Computed values

Within SOGGA, Sn3As2SeS5 in P1 (+1% biaxial strain in the (010) plane) is found to have a computed band gap of 0.00 eV. AcInF₆ in R-3m (at 8 GPa) was studied in HSE06, where its computed band gap equals 7.66 eV. Experimentally, unstrained HfSe2 (P-3m1) has a band gap of 1.1 eV. 1T-hafnium diselenide (under uniaxial strain of +1% in the [0001] direction, other dimensions fixed) was studied in SCAN+rVV10 (remark: doubtful: the pseudopotential, basis or grid may have caused an error), where its computed band gap equals 0.73 eV. Hf₂RuCu in Fm-3m (under uniaxial strain of +0.8% in the [110] direction) was studied in PET-OMAD-S (machine-learned potential) (remark: without LO-TO splitting), where its highest Γ-point phonon frequency equals 158 cm⁻¹. Rb₂PdF₅ in P4/mmm (-1.2% (100) biaxial strain) was studied in MS0, where its density of electronic states g(E) within roughly 0.2 eV on either side of the Fermi level equals 0.063 states/eV per atom. Within PBEsol, Al₅N₂PAs₂ in R3m is found to have an elastic stiffness c44 of 35.90 GPa, a Poisson's ratio (Voigt–Reuss–Hill average) of 0.323, an empirical-model Hv of 5.660 GPa, a polycrystalline P-wave velocity of 6.519 km s⁻¹, an aggregate shear-wave velocity VS of 3.333 km s⁻¹ and a θD^el of 433.1 K. Within PBEsol, Ba₂HgO₂Cl₂ in C2/m (remark: doubtful) is found to have a hole effective mass mh* harmonically averaged over directions of 2.608 m_e. Within MACE-MPA-0 (machine-learned potential), Ti3ZnAl2 in P4/mmm is found to have a volume of 15.9 Å³/atom. Within r2SCAN, Mg4Ag3Ga in P4/mmm is found to have a volume of 18.2 Å³/atom. Within EAM (force field), AlPb₃ in Pm-3m is found to have an aggregate shear-wave velocity VS of 1.178 km s⁻¹ and a θD^el of 131.4 K. Within LDA, GaAl₄N₂Sb₃ in I-4m2 is found to have a volume of 18.9 Å³/atom. Zn₂SnTe₄ in I-4 was studied in PBEsol, where its lowest zone-centre optic mode frequency (negative when imaginary) equals 49.46 cm⁻¹. Within PBEsol, Rb₂RuBr₆ in Fm-3m is found to have an elastic stiffness c44 of 8.79 GPa, a largest atomic spin magnetic moment of 1.332 μ_B, a Poisson's ratio (Voigt–Reuss–Hill average) of 0.300, a polycrystalline P-wave velocity of 2.246 km s⁻¹, an aggregate shear-wave velocity VS of 1.202 km s⁻¹ and a θD^el of 128.1 K. Within PET-MAD-S 1.6 (machine-learned potential), ScIn₂AlN₄ in Cmmm is found to have an E_form of -0.76 eV atom⁻¹. Within PET-MAD-S 1.6 (machine-learned potential), BaSnF₆ (barium hexafluorostannate) in Fm-3m (-0.8% (001) biaxial strain) (remark: without LO-TO splitting) is found to have a highest Γ-point phonon frequency of 599 cm⁻¹. Within PBEsol, NiCu2In4 in R-3m (+3% biaxial strain in the (0001) plane) is found to have a lowest zone-centre optic mode frequency (negative when imaginary) of 65.38 cm⁻¹.